Simulation summary

Within DFT-PBEsol, a neutral Se vacancy in SnCdSeTe (R3m) (28-atom cell) is found to have a density of electronic states g(E) within roughly 0.4 eV on either side of the Fermi level of 0.250 states/eV per atom.